## c-Si, H–Ag defect pair (H_i–Ag_Si), charge -1, spin 1/2, about Cs symmetry, nucleus: Si with 4 Si at 2.36 to 2.37 Å, 3.84 Å from the atom with the most spin, mean of 2 alike
DD-PBE0 on HSE06 geometries results
remark: not fully relaxed; the isotropic part lacks core polarization
A_iso(²⁹Si): -27.6 MHz
axial spin-dipolar term b of the ²⁹Si A-tensor (A∥ = a_iso + 2b): -4.11 MHz

## the reaction CH3CO* → CH3* + CO* on Ru(10-15)
rev-vdW-DF2 results
remark: this method missed its lab check
E_a from the adsorbed reactant: 0.73 eV

## the gas-phase ligand exchange Ga(CH3)3 + SiH2Cl2 → Ga(CH3)2Cl + SiH2ClCH3
PBE0-D3(BJ)//ωB97X-D3(BJ) results
remark: not checked against measurements
activation enthalpy at 298 K relative to the separated reactants on the singlet surface: 81.6 kJ mol⁻¹

## isolated neutral Tc–Pb atom pair, positive sign corresponds to δ+ on Pb, lowest electronic state obtained
scalar-relativistic r2SCAN results
dipole moment function μ(R) at R = 0.9 Å: -0.74 D
dipole moment function μ(R) at R = 1 Å: -1.13 D
dipole moment function μ(R) at R = 1.1 Å: -1.40 D
dipole moment function μ(R) at R = 1.2 Å: -1.11 D
dipole moment function μ(R) at R = 1.3 Å: -0.78 D
dipole moment function μ(R) at R = 1.4 Å: -0.72 D

## HfZrO4 [P-1], interstitial Fe, an ordered alloy
DD-RSH-CAM results
closest iron–oxygen distance, charge state +4: 1.78 Å
closest iron–oxygen distance, charge state +3: 1.81 Å
closest iron–oxygen distance, charge state +2: 1.96 Å
closest iron–oxygen distance, charge state +1: 1.98 Å
closest iron–oxygen distance, charge state 0: 1.99 Å
closest iron–oxygen distance, charge state -2: 1.98 Å

## SrBi3 [Pm-3m], r2SCAN structure
r2SCAN+SOC + Boltzmann transport with a constant mean free path results
remark: the same calculation in r2SCAN missed its lab check; without dispersion, so weakly bound layers or chains may lie too far apart
n_H(295 K) from the magnitude of the mean Hall coefficient: 2.10 ×10²² cm⁻³
Hall mobility at 295 K normalized to a 1 nm mean free path: 1.83 cm²/Vs

## isolated neutral O–Cu atom pair, lowest electronic state found, head-on collision, vs. center-of-mass energy
scalar-relativistic Hartree-Fock results
remark: not checked against measurements
distance of closest approach at 1000 eV: 0.3863 Å
distance of closest approach at 3000 eV: 0.2425 Å

## Ta [No. 136], Si interstitial migration
r2SCAN meta-GGA results
remark: not checked against measurements
solution energy at the highest saddle point, relative to bulk Si: 2.36 eV

## CH3-covered N-terminated ε-TaN(10-11) surface, 1.12 nm² of surface per periodic cell
r2SCAN+rVV10//rev-vdW-DF2 results
remark: not checked against measurements; a forced packing, past saturation
adsorption energy per adsorbate averaged over the adlayer, 11.6 per square nanometre, negative if bound: -1.78 eV
adsorption energy per adsorbate averaged over the adlayer, 12.5 per square nanometre, negative if bound: -1.55 eV
adsorption energy per adsorbate averaged over the adlayer, 13.4 per square nanometre, negative if bound: -1.26 eV

## neodymium-doped zinc blende GaN, 8.33 at.% on the cation sublattice, fully relaxed Ga44Nd4N48 supercell, one special quasi-random structure
DFT (PBEsol) results
remark: not checked against measurements
lattice parameter a: 4.573 Å

## Ga4 Lu1 Ni1 [No. 63], r²SCAN meta-GGA geometry, axes labelled b, c, a from longest to shortest
r2SCAN+SOC + Boltzmann transport with a constant relaxation time results
remark: the same calculation in r2SCAN missed its lab check on Hall coefficients for a constant mean free path; so anisotropic that a polycrystal's value can lie far from the mean
ordinary R_H (B ∥ a, B → 0, 295 K): 1.32 ×10⁻¹⁰ m³/C
295 K ordinary Hall coeff. (low field, B along b, − for electrons, + for holes): 1.96 ×10⁻¹⁰ m³/C
weak-field ordinary Hall constant at 295 K for a c-axis field (positive if hole-like): 0.864 ×10⁻¹⁰ m³/C
direction-averaged ordinary low-field Hall coefficient R_H at 295 K (negative for electrons): 1.38 ×10⁻¹⁰ m³/C

## gas-phase negative ion formation via e⁻ + GaClBr2 → GaBr2⁻ + Cl
PBE0-D3(BJ)//ωB97X-D3(BJ) results
remark: not checked against measurements
thermochemical reaction threshold ΔE(0 K): 0.95 eV

## amorphous Si3N4 with 4.3 NH2 and 4.3 NH per nm², H2O adsorbed on a full inhibitor layer of acetic acid (bound by AcOH + NH2* → C2H3O2* + NH3; 4.3 per nm²), 1.16 nm² cell
transition-state theory on rev-vdW-DF2//r2SCAN+rVV10 results
remark: r2SCAN+rVV10 missed its lab check on layers' densities and losses; one patch of a glass that a learned potential made; the slab has a lower form
Arrhenius parameter E_a of molecular desorption at 250 °C: 0.45 eV
log10 k_des (k_des in s⁻¹) for desorption of the intact molecule at 150 °C: 10.5
log10 k_des (k_des in s⁻¹) for desorption of the intact molecule at 250 °C: 11.5
log10 k_des (k_des in s⁻¹) for desorption of the intact molecule at 350 °C: 12.2
log10 k_des (k_des in s⁻¹) for desorption of the intact molecule at 450 °C: 12.7

## pristine (100) surface of TiN, reaction RuCp2 → C10H9Ru* + H* (by C-H scission, on the surface's metal atoms; RuCp2 = bis(cyclopentadienyl)ruthenium) at a full inhibitor layer of butanethiol (bound by BuSH → C4H9S* + ½ H2; 5.6 per nm²), at a gas pressure of 10 Pa, in a 1.78 nm² simulation cell
transition-state theory on optB88-vdW//r2SCAN+rVV10 results
remark: not checked against measurements; from a constrained structure, not a true saddle; the inhibitors move aside, over an unknown barrier; the reference layer relaxed to a lower form; with estimated vibrations
activation energy for reaction out of the adsorbed state from the Arrhenius equation at 250 °C: 5.83 eV
log10 of the first-order rate constant for reaction of the adsorbed species, in s⁻¹, at 250 °C: -43.4
log10 of the reaction probability per surface collision at 250 °C: -55.2

## surface step Mo(OH)* + H* → Mo* + H2O* on the Mo(110) surface
optB88-vdW//rev-vdW-DF2 results
remark: this method puts whole depositions too far uphill
reaction energy relative to isolated adsorbed species, without coadsorbate interactions: 1.08 eV

## m-ZrO2, substitutional Al impurity at the Zr site (Al_Zr), charge 0, spin 1/2, about C1 symmetry, nucleus: Zr with 7 O at 2.04 to 2.30 Å, 4.77 Å from the atom with the most spin
PBEsol on HSE06 geometries results
remark: a lower, rearranged state exists; the isotropic part is numerically unsure by about 3 MHz; the isotropic part lacks core polarization
a_iso(⁹¹Zr): 0.99 MHz

## gas-phase dissociation ZnMe(SH)⁺ → Zn(SH)⁺ + CH3
ωB97M-V//ωB97X-D3(BJ) results
remark: not checked against measurements
dissociation energy D_0: 1.94 eV

## bare wurtzite ZnO(10-10), etch step CH2F2(g) → CH2F (on 1 O and 1 Zn) + F (on 1 Zn) (CH2F2 breaking its C-F bond), 1.34 nm² cell
HSE06-D3(BJ)//r2SCAN+rVV10 results
calculated gap between the highest occupied and lowest unoccupied levels of the thin slab before reaction, including surface states: 2.51 eV
slab HOMO energy vs. vacuum before the reaction step: -6.72 eV
E_LUMO − E_vac of the slab before reaction: -4.21 eV
calculated band gap of the thin slab at the transition state, including surface states: 2.53 eV
calculated band gap of the thin slab with adsorbed products, including surface states: 2.56 eV

## amorphous InGaZnO4 (cooled at 3 K/ps), Ga atom (bonded to 4 O; to 5 O without the defect; 2.14 Å from the defect) at an O vacancy (charge +2; the missing O was bonded to 2 Ga and 2 Zn; nearest metals Ga at 2.1 Å, Zn at 2.2 Å, Zn at 2.3 Å, Ga at 2.3 Å and In at 3.4 Å)
r2SCAN meta-GGA results
remark: not checked against measurements; a learned potential made the glass; without the cell's charged background, about 0.2 eV higher per unit of positive charge; with the core hole its sign may differ
initial-state contribution to the Ga 1s binding energy shift from the average over Ga atoms in the defect-free film: -0.09 eV
Ga 1s binding energy shift in the initial-state approximation, relative to the same atom without the defect: 0.52 eV

## gaseous W(CO)5(NCMe), NCMe: acetonitrile
PBE0-D3(BJ) results
shortest W-C distance, centre to ligand: 1.986 Å
longest W-C bond length, centre to ligand: 2.039 Å
central-atom-to-ligand W-N distance: 2.155 Å
q_IAO of the central W: 0.25 e
q_Bader(W), central atom: 1.59 e

## amorphous SiO2 with a surface Si-CH3 density of 4.1 nm⁻², C atom (in CH3; bonded to 3 H, and to Si of the surface) of reacted AlMe3 (split into C2H6Al (on O) and CH3 (on Si)), coverage = 0.69/nm2
r2SCAN ΔSCF on r2SCAN+rVV10 geometries results
remark: its lab check passed, but had no case like this; one small patch, and a learned potential made the glass; other products may be lower
C 1s XPS peak position on a binding-energy scale zeroed at the adsorbate-free surface's vacuum level and calibrated with one measured line: 289.29 eV

## an isolated pair of neutral Pt and Bi atoms, lowest electronic state found, relative to the separate atoms
scalar-relativistic CCSD(T) results
remark: not checked against measurements
interaction energy at a separation of 0.45 Å: 8363.0 eV
interaction energy at a separation of 0.9 Å: 636.4 eV
interaction energy at a separation of 1 Å: 401.1 eV
interaction energy at a separation of 1.1 Å: 257.4 eV

## bare, unpassivated (10-10) AlN, C atom (bonded to H, 2 C and Mg; one of 4 alike) of intact adsorbed MgCp2, coverage = 1.08/nm2
HSE06 ΔSCF on r2SCAN+rVV10 geometries results
remark: its lab check passed, but had no case like this; partly dissociated, with a bond stretched by over 18%
C 1s XPS peak position on a binding-energy scale zeroed at the adsorbate-free surface's vacuum level and calibrated with one measured line: 289.89 eV

## hydroxylated monoclinic HfO2 (-111) facet with 2.3 terminal OH and 2.3 μ-OH groups per nm², Ru atom (bonded to 7 C) of intact adsorbed tricarbonyl(2,3-dimethylbutadiene)ruthenium, coverage = 0.76/nm2
r2SCAN ΔSCF on r2SCAN+rVV10 geometries results
remark: not checked against measurements; less sure for a transition metal in a compound
core-level Ru 3d5/2 binding-energy shift (relative to Ru bonded to 7 C in gaseous Ru(dmbd)(CO)3): 0.08 eV
initial-state part of the Ru 3d5/2 shift (relative to Ru bonded to 7 C in gaseous Ru(dmbd)(CO)3): 0.97 eV
final-state (screening) part of the Ru 3d5/2 shift (relative to Ru bonded to 7 C in gaseous Ru(dmbd)(CO)3): -0.89 eV

## surface reaction SiClF* → SiF* + Cl* on the Si-terminated PtSi(011) surface (axes b < a < c)
RPBE//rev-vdW-DF2 results
E_a from the adsorbed reactant: 0.49 eV

## molybdenum interstitial in hydrogenated silicon nitride glass (SiN:H), 20 at.% hydrogen, q = 0, average of the lowest-energy sites of the cells
r2SCAN meta-GGA results
remark: not checked against measurements; the glass is a bond-switching model; the glass settled further in some cells
heat of solution relative to bulk Mo: 2.86 eV
E_sol (ref. free Mo atom): -2.76 eV

## tetragonal (P42/nmc) HfO2 with Al on 12.5% of the cation sites, Ce on 6.25% of the cation sites and compensating vacancies on 3.12% of the O sites, stress-free, one quasi-random Hf26Al4Ce2O62 cell
DFT (PBEsol) results
remark: the same calculation in r2SCAN+rVV10 missed its lab check; the tetragonal cell is distorted, and is tetragonal only on average
one third of the trace of the static dielectric tensor at fixed strain: 27.3
smallest eigenvalue of the static ε_r tensor at zero strain change: 21.1
intermediate principal value of the clamped static dielectric tensor: 27.9
highest principal component of the static clamped-strain permittivity: 32.9

## Zr-site vacancy at the Al/Zr-terminated (100) facet of Al3Zr (L1_2), non-reconstructed surface, lowest-γ termination
DFT (PBEsol) results
remark: not checked against measurements
effective formation energy, measured from the perfectly stoichiometric bulk crystal at 300 °C: 0.66 eV

## 3C-SiC [No. 216], silicon–carbon divacancy (V_Si–V_C), 3C polytype, charge -1, spin 1/2, about Cs symmetry, nucleus: Si with 4 C at 1.83 to 1.91 Å, 1.83 Å from the atom with the most spin
PBEsol on HSE06 geometries results
spin density integrated over the atom's Voronoi cell: 0.009 electrons

## isolated neutral Na–I atom pair, lowest unrestricted SCF solution located
scalar-relativistic r2SCAN results
expectation value of the total spin-squared operator S² at r = 0.5 Å: 2.01
expectation value of the total spin-squared operator S² at r = 0.6 Å: 0.00
expectation value of the total spin-squared operator S² at r = 0.7 Å: 0.00
expectation value of the total spin-squared operator S² at r = 0.8 Å: 0.00
expectation value of the total spin-squared operator S² at r = 0.9 Å: 0.00
expectation value of the total spin-squared operator S² at r = 1 Å: 0.00

## Mg-Ti co-doped wurtzite AlN with 4.17% Mg and 4.17% Ti on the cation sites, fully relaxed, single Al44Mg2Ti2N48 SQS, single domain
HSE06 hybrid DFT results
remark: not checked against measurements
elastic modulus C11: 387 GPa
elastic modulus C12: 141 GPa
elastic modulus C13: 114 GPa
elastic modulus C33: 348 GPa
elastic modulus C44: 118 GPa

## the aqueous cleavage of the Si-N bond of Si(OH)3-NH2 (a cluster model of silicon nitride) by F⁻, 1 further explicit water, etchant at 1 mol/L, associative path
ωB97M-V/SMD//B3LYP-D4 results
remark: this method missed its lab check; with so few waters the separated reactants lie too high, so the etchant seems too reactive
electronic energy ΔE of the prereaction complex referenced to the free reactants: -59.3 kJ mol⁻¹
ΔE_elec of TS1 (Si-F formation) vs. separated reactants: -37.4 kJ mol⁻¹
electronic energy of INT1 (adduct) relative to the isolated reactants: -60.5 kJ mol⁻¹
electronic energy of the second transition state (hydrogen transfer) with respect to the isolated reactants: -35.7 kJ mol⁻¹
relative electronic energy of the second intermediate (adduct, separated reactants set to zero): -51.8 kJ mol⁻¹
TS3 electronic energy (H transfer, vs. free reactants): -48.9 kJ mol⁻¹